Rh(cyclo[CCHCHCHCH]) adsorbed on Si-terminated MnP-type RhSi(011) (axes b < a < c) was studied in r2SCAN+rVV10//rev-vdW-DF2 (remark: the same calculation in rev-vdW-DF2 missed its lab check), where its ΔE_f (vs. Rh(s), CH₄(g), H₂(g)) equals 5.71 eV. MoCp(CO)2(NO) adsorbed on Mo(321) was studied in detailed balance with unit sticking on optB88-vdW//rev-vdW-DF2 (remark: the same calculation in rev-vdW-DF2 missed its lab check on binding energies), where its log10 of the desorption rate constant in s⁻¹ at 200 °C equals -44.1, its log10 of the desorption rate constant in s⁻¹ at 300 °C equals -32.7 and its log10 of the desorption rate constant in s⁻¹ at 400 °C equals -24.8. Within r2SCAN-D4/SMD//B3LYP-D4 with 12 explicit outer waters, the aqueous half-reaction [Cu(CH2N5)2(H2O)3] + e⁻ ⇌ [Cu(CH2N5)2]⁻ + 3 H2O (ligand, in any protonation state: 5-aminotetrazolate) (remark: the method's mean absolute error on like measurements is 0.30 V) is found to have a standard reduction potential vs. SHE of 0.41 V. Within transition-state theory on r2SCAN+rVV10, the reaction O-[C3H9Si]* + AlMe3 → O-AlMe2* + [C3H9Si]Me (AlMe3 = trimethylaluminium) at a full inhibitor layer of (dimethylamino)trimethylsilane (bound by SiMe3(NMe2) + H* → SiC3H9* + C2H7N; 2.7 per nm²) on a-Al₂O₃ with a surface OH coverage of 7.2 per nm² (in-plane cell area 1.11 nm², pressure of the gas 10 Pa) (remark: not checked against measurements; one patch of a glass that a learned potential made; the slab has a lower form; with estimated vibrations) is found to have a log10(net TOF / s⁻¹) at 150 °C, without competing reactions of -9.0, a log10(net TOF / s⁻¹) at 250 °C, without competing reactions of -7.7 and a log10(net TOF / s⁻¹) at 350 °C, without competing reactions of -6.8. the gas-phase reaction Zr(MeCp)(OiPr)3 → Zr(MeCp)(OH)(OiPr)2 + propene was studied in PBE0-D3(BJ) (remark: not checked against measurements), where its enthalpy of activation at 298 K (one step) equals 258.2 kJ mol⁻¹ and its molar entropy of activation for one step at 298 K and 1 bar equals 7 J/(mol K). the breaking of the Si-N bond by HF₂⁻(aq) in SiN_x modeled as the cluster Si(NH₂)₂(OH)-NH₂ (explicit solvation by 3 further H2O, 1 mol dm⁻³ etchant, by an associative mechanism) was studied in ωB97M-V/SMD//B3LYP-D4 (remark: this method missed its lab check), where its Gibbs energy change ΔG for forming the prereaction complex from the separated reactants at 25 °C equals 11.4 kJ mol⁻¹, its free energy of the Si–F bond-forming transition state TS1 relative to the isolated reactants at 25 °C equals 33.9 kJ mol⁻¹, its Gibbs free energy of the first intermediate (adduct) relative to the separated reactants at 25 °C equals -22.4 kJ mol⁻¹, its G(INT2, adduct) − G(separated reactants) at 25 °C equals -32.6 kJ mol⁻¹, its ΔG‡(TS2) with respect to the separated reactants for Si–N bond scission at 25 °C equals -20.7 kJ mol⁻¹ and its Gibbs free energy change from the separated reactants to the product complex at 25 °C equals -24.7 kJ mol⁻¹. the gas-phase reaction Ti(NHtBu)(NMe2)3 → Ti(NH2)(NMe2)3 + Me2C=CH2 was studied in PBE0-D3(BJ) (remark: not checked against measurements), where its enthalpy of activation at 298 K (one step) equals 275.1 kJ mol⁻¹ and its molar entropy of activation for one step at 298 K and 1 bar equals -4 J/(mol K). Fe-doped antipolar orthorhombic Pbca ZrO₂ with 18.8% Fe on the cation sites and 4.69% charge-compensating O vacancies on the O sites (fully relaxed Zr₂₆Fe₆O₆₁ supercell, one special quasi-random structure) was studied in LDA (remark: not checked against measurements), where its smallest pseudocubic lattice constant equals 4.965 Å, its intermediate-length cell edge in the pseudocubic setting equals 5.016 Å and its length of the longest pseudocubic cell edge equals 5.163 Å. One NO molecule in borophosphosilicate glass with a 3:2:14 molar ratio of boron to phosphorus to silicon (model composition Si₂₈B₆P₄O₇₅) (at the bottleneck window of one cell, a ring made up of 5 Si, 1 B, 1 P and 7 O, centered 1.95 Å from the nearest atom of the guest-free glass, shortest contact r(N···O) = 2.36 Å) was studied in rev-vdW-DF2 on r2SCAN+rVV10 geometries (remark: not checked against measurements; the glass is a bond-switching model; the search can miss sites where the gas takes an electron or reacts), where its energy barrier for permeation from the gas phase to the highest saddle point on the most favourable path through the glass equals 0.60 eV and its activation energy for diffusion, from the most stable site to the top of the easiest path through the glass equals 0.90 eV. a freestanding (001)-oriented tetragonal HfO₂ (P42/nmc) thin film with a thickness of 6 cation layers (orientation referred to a 3.6 Å × 3.6 Å × 5.2 Å cell, in-plane strain ε_xx = ε_yy = +3%, uncovered faces, symmetry kept fixed) was studied in HSE06 on r2SCAN+rVV10 geometries (remark: not checked against measurements), where its bulk energy difference ΔE (equally strained parent crystal minus unstrained monoclinic P21/c) equals 265.7 meV per cation. A Zr atom (in C8H25N4Zr; bonded to 4 N, and to O of the surface) of reacted Zr(NMe2)4 (turned into C8H25N4Zr (with H from the slab, on O)) on OH/H-terminated Si(100)-(2×1) (one of each per dimer, all OH on the same side of the dimer row) (adsorbed at an areal density of 0.85/nm²) was studied in r2SCAN ΔSCF on r2SCAN+rVV10 geometries (remark: not checked against measurements; other products may be lower; less sure, as electrons probably drifted into a level that the hole pulls down; less sure for a transition metal in a compound), where its core-level Zr 3d5/2 binding-energy shift (relative to Zr bonded to 4 N in gaseous Zr(NMe2)4) equals -0.12 eV and its final-state (screening) part of the Zr 3d5/2 shift (relative to Zr bonded to 4 N in gaseous Zr(NMe2)4) equals -1.05 eV. vacancy-compensated Ca-doped Hf₀.₂₅Zr₀.₇₅O₂ (monoclinic, P21/c) with 3.12% Ca on cation sites and 1.56% vacancies on O sites (fully relaxed Zr₂₄Hf₇CaO₆₃ supercell, one special quasi-random structure) was studied in PBEsol (remark: not checked against measurements), where its smallest pseudocubic lattice constant equals 5.134 Å, its intermediate-length cell edge in the pseudocubic setting equals 5.203 Å and its length of the longest pseudocubic cell edge equals 5.304 Å. Helium diffusing interstitially in rock-salt titanium carbide (path: the lowest for long-range travel) was studied in RPBE (remark: not checked against measurements), where its migration barrier equals 0.36 eV, its pressure derivative of the migration barrier, dE_m/dP equals 1.2 Å^3, its rate of change of the diffusion barrier with equibiaxial tensile strain in the (001) plane, lowest value over orientations equals -160 meV/%, its strain derivative of the migration barrier for biaxial strain in the (001) plane (tensile positive), maximum over orientations equals 39 meV/%, its min. dE_m/dε over orientations (uniaxial stress ∥ [100], tensile ε > 0) equals -64 meV/% and its maximum strain derivative of the migration barrier over orientations, uniaxial stress along [100] (tensile strain positive) equals 96 meV/%. Within r2SCAN+rVV10, Ca-doped wurtzite ZnO with Ca on 8.33% of cation sites (fully relaxed Zn₄₄Ca₄O₄₈ supercell, one special quasi-random structure) is found to have a V/N_cation of 24.13 Å^3, a c/a lattice parameter ratio of 1.592 and a mean wurtzite internal parameter u of 0.3834. an isolated slab of 6 cation layers cut parallel to the (100) plane of β-Ga₂O₃ (space group C2/m) (12.2 × 3.0 × 5.8 Å cell setting, bare surfaces, lateral lattice parameters relaxed, areas from the unrelaxed slab) was studied in r2SCAN on r2SCAN+rVV10 geometries (remark: not checked against measurements), where its surface energy γ (mean of both faces) equals 0.7 J m-2, its energy relative to the bulk β (C2/m) phase equals 120.3 meV per cation and its absolute electrostatic potential energy difference between the vacuum regions on either side of the slab equals 0.00 eV. Within PBEsol + Boltzmann transport with a constant relaxation time, orthorhombic ScCd₇ [Cmcm] (r²SCAN geometry, a < c < b setting) (remark: the same calculation in r2SCAN missed its lab check on Hall coefficients for a constant mean free path; the mean Hall coefficient's sign depends on the scattering that is assumed) is found to have a weak-field ordinary Hall coefficient at 295 K with the magnetic field along the a axis of -2.42 ×10⁻¹⁰ m³/C, a normal Hall coefficient at 295 K (low field along b, negative for n-type conduction) of -3.36 ×10⁻¹⁰ m³/C, an ordinary Hall resistivity per unit field ρ_H/B at 295 K for weak B along c (negative for electron-like conduction) of -3.90 ×10⁻¹⁰ m³/C and a low-field ordinary Hall constant at 295 K, averaged over field directions (positive if hole-like) of -3.23 ×10⁻¹⁰ m³/C. Within r2SCAN, a Ga atom (bonded to 4 O; 3.90 Å from the defect) at an O vacancy holding one H (charge +1; as H on metal; the missing O was bonded to 1 In and 2 Ga; nearest metals Ga at 1.8 Å, Ga at 1.8 Å, In at 2.2 Å, Zn at 3.4 Å and In at 3.4 Å) in low-density amorphous InGaZnO₄ (5.53 g/cm³) (remark: not checked against measurements; a learned potential made the glass; without the cell's charged background, about 0.2 eV higher per unit of positive charge; with the core hole its sign may differ) is found to have a ΔE_B(Ga 1s, initial state) with respect to the pristine-film Ga average of -0.25 eV and an initial-state Ga 1s core-level binding energy shift relative to the same atom in the defect-free structure of 0.00 eV. A surface Rh atom (bonded to 9 Rh, and to C of the adsorbate; 0.1 Å above the adsorbate-free surface's top heavy atom; one of 2 alike) beside intact adsorbed benzotriazole on clean Rh(111) surface (adsorbed at an areal density of 1.01/nm²) was studied in PBEsol ΔSCF on r2SCAN+rVV10 geometries (remark: its lab check passed, but had no case like this), where its rhodium 3d5/2 electron binding energy below the Fermi level after calibration against a single experimental peak equals 306.92 eV and its E_B(Rh 3d5/2) − E_B(substrate Rh 3d5/2) equals -0.30 eV. Within rev-vdW-DF2, trisilylamine adsorbed on bare cubic TaN(100), distorted (coverage 0.65 per nm², intact) (remark: the same calculation in r2SCAN+rVV10 missed its lab check; the thin slab distorts; the surface is metastable, as it has a lower form; at best metastable, as a reacted form is lower in r2SCAN+rVV10; a bond of the surface opens) is found to have an adsorption energy, defined as E(adsorbate/surface) − E(surface) − E(free adsorbate) of -2.11 eV. A fluorine-for-oxygen substitution in monoclinic HfZrO₄ (HZO) [Pc] (atomically ordered alloy, global-minimum geometry for each charge state q) was studied in DD-r2SCAN (remark: not checked against measurements), where its V_rel (q = +1, E_F = VBM) equals 0.4 Å^3, its relaxation volume in charge state +1 with the Fermi level at the conduction band minimum equals 2.6 Å^3, its biaxial strain coefficient of the formation energy ((001) plane, tensile strain positive) in charge state +1, Fermi energy at the valence-band maximum equals -7 meV/% and its dE_f/dε (uniaxial stress ∥ [100], tensile ε > 0, q = +1, E_F = E_VBM) equals -24 meV/%. Cl on O's site in amorphous In2O3 (at an O site originally bonded to In at 2.09 Å, In at 2.14 Å, In at 2.21 Å, In at 2.27 Å, Fermi level at the conduction band minimum, against ½Cl2 and ½O2) was studied in HISS (remark: a learned potential made the glass; not checked against measurements; one site in one model; includes a lasting rearrangement of the glass), where its ΔE_f (charge -1) equals 3.83 eV. Cl at the Σ17 (410)[001] symmetric tilt grain boundary in fcc Cu (substitutional (Cu replaced), solute loading 3.79 atoms per nm²) was studied in LAK + Landauer transport (remark: the same calculation in r2SCAN missed its lab check on pure metals' clean boundaries; the solute changed the boundary's structure; may not be converged), where its change in specific resistance relative to the clean grain boundary equals 0.615 fΩ m², its area-specific resistance equals 0.748 fΩ m², its 1 − T̄ (T̄ = mean electron transmission probability) equals 45.9 % and its ballistic Landauer conductance per unit area equals 0.6131 ×10¹⁵ S/m². Ga on Al's site next to a vacancy of N in wurtzite AlN [P63mc] (charge -1, atom: Al with 3 N at 1.90 to 1.96 Å, 1.8 Å from the defect) was studied in HSE06 ΔSCF on r2SCAN geometries (remark: such values missed their lab check, which had only other elements), where its Al 2p core-level shift relative to the perfect crystal equals -0.92 eV. Within r2SCAN, a-SiO₂ of ordinary density, built by bond switching, containing one interstitial Cu atom (total charge 0, sample mean over the set of cells) (remark: the glass is a bond-switching model) is found to have a Bader atomic charge of Cu at the migration starting point of 0.11 e, a total spin moment at the initial state (IS) of the hop of 1 Bohr magnetons, a shortest interatomic distance to Cu in the initial state of migration of 2.22 Å and a strain energy of the glass in the initial state of migration of 0.06 eV. The reaction CBr4(g) → CBr3* + Br* (dissociative adsorption; CBr3 goes to the As atom and Br to the Ga atom) at two bonded surface atoms (bare Ga and bare As) on bare GaAs(110) surface (surface cell area 1.35 nm²) was studied in HSE06-D3(BJ)//r2SCAN+rVV10 (remark: not checked against measurements), where its energy of adsorption before reaction, with negative values for bound states equals -0.85 eV and its E(product) − E(separated reactants) equals -2.69 eV. Within HSE06 on r2SCAN geometries, a Ga atom (bonded to 5 O; 3.28 Å from the defect) at an O vacancy (charge +2; the missing O was bonded to 2 In and 1 Ga; nearest metals In at 2.1 Å, In at 2.7 Å, Ga at 3.0 Å, Ga at 3.1 Å and Ga at 3.2 Å) in amorphous InGaO_x (In/Ga = 1/1) (remark: such values missed their lab check; a learned potential made the glass; includes a lasting rearrangement of the glass) is found to have a C_Q (e²qQ/h) of ⁷¹Ga of -9.1 MHz. the gas-phase reaction Ru(C2H5)Cp(CO)2 + SiH(OSiH3)3 → RuHCp(CO)2 + Si(OSiH3)3(CH2CH3) (second reactant: a molecular model of a hydride; surface modeled: silica) was studied in ωB97X-D3(BJ), where its length of the first reactant's ruthenium–carbon bond undergoing reaction equals 2.13 Å, its BO_Mayer(Ru–C) of the reacting bond in reactant 1 equals 0.91, its Hirshfeld charge of Ru in the first reactant equals 0.33 e, its d(Si–H) of the reacting bond in the second reactant equals 1.47 Å, its second-reactant Mayer bond order for the Si–H bond that undergoes reaction equals 0.97 and its Si Hirshfeld charge (reaction site, second reactant) equals 0.56 e. Within HSE06, near-interface oxygen vacancy in a-Al₂O₃/a-InGaZnO₄ (d = 4.3 Å from interface 1 into a-Al₂O₃, local coordination 4 × Al) (remark: one site in one model; one charge is only metastable; includes a wider rearrangement of the stack; a lower structure may be missing; this method missed its lab check; includes rebonding) is found to have an energy of the vertical +1 → +2 charge transition level measured from the valence band edge of amorphous InGaZnO₄ of 2.12 eV, an E_relax after vertical transition (+1 → +2) of 1.89 eV and a mass-weighted atomic displacement on charge capture or emission, ΔQ (+2/+1) of 16.4 amu^½ Å. Within r2SCAN, oxygen vacancy (V_O) in amorphous indium gallium zinc oxide with In:Ga:Zn = 5:1:6 (162-atom cell, configuration 3) (remark: a learned potential made the glass; not checked against measurements; the RPA puts such levels lower in energy; the neutral vacancy may ionise in a larger cell) is found to have a (+2/0) charge transition level below the conduction band minimum, between the most stable site of each charge state of -0.67 eV. the reaction CHNH* → HCN* + H* on N/Ti-terminated TiN(100) was studied in rev-vdW-DF2 (remark: not checked against measurements), where its surface reaction energy ΔE, each adsorbate in its own cell equals 0.96 eV. Within TASK on r2SCAN geometries, GaAs (F-43m) with Zn on 6.25% of the Ga sites (1.4×10²¹ cm⁻³) (periodic array of neutral dopants, at the undoped r2SCAN lattice, no spin-orbit coupling) (remark: not checked against measurements) is found to have a root-mean-square matrix element for hole scattering by dopants, multiplied by the cell volume, at wavevector transfer 0.78 Å⁻¹ and 0.29 eV from the band edge of 66 eV Å³. 6.25 cat.% Ge-doped tetragonal ZrO₂ (P42/nmc), dopants filling adjacent cation planes in turn normal to the polar-phase c axis (unstrained Zr₃₀Ge₂O₆₄ supercell) was studied in PBEsol (remark: the same calculation in r2SCAN+rVV10 missed its lab check), where its mean static k value at fixed strain equals 40.1, its smallest principal component of the clamped static dielectric tensor equals 21.3, its intermediate principal clamped static permittivity ε^S equals 48.0 and its greatest principal value of the static relative permittivity tensor at zero strain change equals 51.0.